DFT results

HCOOH* decomposition to CHOH* and O* on the (0001) face of ruthenium carrying 2.5 acetylacetonate groups per square nanometer, 1.59 nm² cell, acac: acetylacetonate by harmonic transition-state theory on optB88-vdW//rev-vdW-DF2 (remark: the same calculation in rev-vdW-DF2 missed its lab check on clean surfaces' barriers) -> log₁₀ of the forward rate constant k_f (s⁻¹) at 200 °C 5.8, log₁₀ of the forward rate constant k_f (s⁻¹) at 300 °C 7.0, log₁₀ of the forward rate constant k_f (s⁻¹) at 400 °C 7.9, log₁₀(k_−1/s⁻¹), reverse step, per site with θ = 1 for each reacting adsorbate, T = 300 °C -0.3
the reaction Ir(hfac)(CO)2* + O* → Ir(CO)2* + CF3C(O)2CHC(CF3)O* on Ir(211) precovered with 5.5 O per nm², 1.82 nm² cell, hfac: hexafluoroacetylacetonate by harmonic transition-state theory on RPBE//rev-vdW-DF2 (remark: the layer rearranges into a higher form than its reference, and a lower one may exist; the barrier may be too high, as the path starts above the reactants' lowest state; the search may have missed a lower arrangement of the layer; the barrier may be too low, as DFT didn't follow the whole path; DFT didn't follow the whole path; may be too fast, as any rise to the separated fragments isn't counted) -> log10 of the forward rate constant in s⁻¹ at 200 °C, per site at unit coverages 0.2, log10 of the forward rate constant in s⁻¹ at 300 °C, per site at unit coverages 2.6, log10 of the forward rate constant in s⁻¹ at 400 °C, per site at unit coverages 4.2
CH3CH(CH3)OH* decomposition to CH3CH(CH3)O* and H* on the (111) face of rhodium carrying 1.9 acetylacetonate groups per square nanometer, 1.57 nm² cell, acac: acetylacetonate by harmonic transition-state theory on RPBE//rev-vdW-DF2 (remark: the barrier may be too high, as the path starts above the reactants' lowest state; may be too fast, as any rise to the separated fragments isn't counted; the reactant is unbound in this method, so this means little) -> log₁₀ of the forward rate constant k_f (s⁻¹) at 200 °C 2.2, log₁₀ of the forward rate constant k_f (s⁻¹) at 300 °C 4.1, log₁₀ of the forward rate constant k_f (s⁻¹) at 400 °C 5.4
the reaction (CH3)2NNH2* → CH3N(CH2)NH2* + H* on Mo(110) precovered with 10.7 CO per nm², 1.12 nm² cell by harmonic transition-state theory on RPBE//rev-vdW-DF2 (remark: the barrier may be too high, as the path starts above the reactants' lowest state; may be too fast, as any rise to the separated fragments isn't counted; further bonds break past the saddle; the reactant is unbound in this method, so this means little) -> log₁₀ of the forward rate constant k_f (s⁻¹) at 200 °C 8.7, log₁₀ of the forward rate constant k_f (s⁻¹) at 300 °C 9.6, log₁₀ of the forward rate constant k_f (s⁻¹) at 400 °C 10.2